Computed values

| compound | symmetry | system | theory | result |
|---|---|---|---|---|
| VMoN2 | Imm2, No. 44 | - | GGA-PBEsol | DOS near EF (about ±0.2 eV) 0.463 states/eV per atom; average Fermi velocity 4.120 10⁵ m/s; Hill-averaged shear modulus GH 244.7 GPa; E_Hill 602.1 GPa; free-carrier plasma energy averaged over all directions 4.992 eV; orientation-averaged ρλ product 8.700 10⁻¹⁶ Ω m² |
| SrAl2 | Fd-3m, No. 227 | cell parameters taken from SrRh2 | r²SCAN | DOS near EF (about ±0.2 eV) 0.421 states/eV per atom; free-carrier plasma energy averaged over all directions 5.299 eV; orientation-averaged ρλ product 12.90 10⁻¹⁶ Ω m² |